[r2SCAN meta-GGA] Cl substituting for Ru at the coincidence interface of RuAl(110) with Ta-terminated WC-type TaN(0001), one solute atom per 1.51 nm², matched at 6:10 surface cells, rotated by 24.7°, TaN strained by 1.6% and -0.5% (remark: not checked against measurements; an idealized interface, with no sites tried inside the TaN; the host has moments that may be an artifact; the conductor would break within itself first): segregation energy at the TaN fracture surface relative to substitutional solute in bulk RuAl (negative if favourable) = -5.91 eV